| crystal | symmetry | system | method | remark | result | experiment |
|---|---|---|---|---|---|---|
| B-niobium(V) oxide | No. 15 | Pt(i) center | DD-RSH-CAM | a lower state may be missing; spin-orbit coupling matters here, and is left out; less sure for a partly filled d or f shell; a charge may not be stable; this method missed its lab check | trap level E_t − E_v (+4/+5) 1.06 eV; trap depth E_c − E_t (+4/+5) 3.75 eV | - |
| diamond cubic silicon | No. 227 | B(Si)-S(Si) pair, in its lowest form at each charge | r²SCAN | - | trap level E_t − E_v (0/+1) 0.51 eV; ∂(ε(+1/0) − E_VBM)/∂P -8 meV/GPa; linear pressure coefficient of E_CBM − ε(+1/0) -10 meV/GPa | - |
| silicon carbodiimide nitride (Si2CN4) | No. 41 | Ta(i) center | G0W0@r2SCAN + r2SCAN relaxation energies | a lower state may be missing; spin-orbit coupling matters here, and is left out; less sure for a partly filled d or f shell; an unsure finite-size correction; the host's gap may be too narrow; not converged with the cell's size; not checked against measurements | trap level E_t − E_v (+2/+3) 0.94 eV; trap level E_t − E_v (+1/+2) 2.06 eV | - |
| monoclinic ZrO2 | P21/c | Ag on Zr's site | DD-RSH-CAM | less sure for a partly filled d or f shell | trap level E_t − E_v (-1/+1) 2.07 eV; trap depth E_c − E_t (-1/+1) 4.25 eV | - |
| vacancy of Mo beside O on Se's site in free-standing monolayer 2H-MoSe2 | - | - | dielectric-dependent range-separated hybrid r2SCAN | such values missed their lab check | trap level E_t − E_v (0/+1) 0.42 eV; trap depth E_c − E_t (0/+1) 2.02 eV; vacuum-aligned ε(+1/0) -5.57 eV; trap level E_t − E_v (-1/0) 1.25 eV; trap depth E_c − E_t (-1/0) 1.19 eV; vacuum-aligned ε(0/-1) -4.74 eV | - |
| diamond-cubic Ge | Fd-3m | Bi on Ge's site next to S on Ge's site, net spin 1 μB at charge 0 and 0 μB at charge -1 | HISS | it has rearranged away from the named sites; one charge is never the lowest (negative U); this method missed its lab check | trap level E_t − E_v (-1/0) 0.93 eV; trap depth E_c − E_t (-1/0) 0.13 eV | - |
| β-Ga2O3 | C2/m | Li on Ga's site next to Ti on Ga's site, in its lowest form at each charge | r²SCAN | its two charges lie on unlike sites or axes; not checked against measurements | trap level E_t − E_v (-1/0) 0.44 eV; ∂(ε(0/-1) − E_VBM)/∂P 6 meV/GPa; linear pressure coefficient of E_CBM − ε(0/-1) 39 meV/GPa | - |
| Si_Mo defect in a free-standing MoSi2N4 monolayer | - | - | rev-vdW-DF2 | such values missed their lab check | trap level E_t − E_v (0/+1) -0.25 eV; trap level E_t − E_v (-1/0) 0.70 eV; trap depth E_c − E_t (-1/0) 1.07 eV | - |
| α-quartz silica | - | N(O)-F(i) pair, net spin 1 μB at charge +1 and 0 μB at charge 0 | DD-r2SCAN | - | trap level E_t − E_v (0/+1) 3.41 eV; trap depth E_c − E_t (0/+1) 7.17 eV | - |
| carbon (C) | No. 227 | N(C)-S(C) pair, in its lowest form at each charge | HSE | - | trap level E_t − E_v (+1/+2) 0.59 eV; ∂(ε(+2/+1) − E_VBM)/∂P 3 meV/GPa; linear pressure coefficient of E_CBM − ε(+2/+1) 2 meV/GPa | - |
| monoclinic HfO2 | P21/c | S on O's site next to a vacancy of O, on the O site with 3 Hf neighbours at a mean 2.08 Å and the O site with 3 Hf neighbours at a mean 2.08 Å, net spin 1 μB at charge +3 and 0 μB at charge +2, in a metastable form at charge +2 | DD-r2SCAN | it has rearranged away from the named sites; one charge is never the lowest (negative U) | trap level E_t − E_v (+2/+3) 1.54 eV; trap depth E_c − E_t (+2/+3) 5.04 eV | - |
| h-boron nitride | - | Be(B) center, net spin 1 μB at charge 0 and 0 μB at charge -1 | r²SCAN | this method missed its lab check | trap level E_t − E_v (-1/0) 0.45 eV; trap depth E_c − E_t (-1/0) 4.34 eV | BN (cubic (zincblende), F-43m): defect level above the valence band 0.23 eV (single crystal, for Be, acceptor, activation energy from electrical properties) |